[BLYP] NiZn, (110)-oriented film, film thickness ~8 Å: work function = 3.8 eV
[r²SCAN+D3(BJ)] SrBiS2F (P4/nmm), sheet, 1 layer: formation energy = -2.0 eV/atom
[DFT (PBEsol)] dicalcium germanide (Pnma): calculated smallest direct gap = 0.197 eV
[optB86b-vdW] WGeSi (I4mm), (110) facet, film thickness 7.0 Å: density of states within about 0.2 eV of the Fermi level = 0.675 states/eV per atom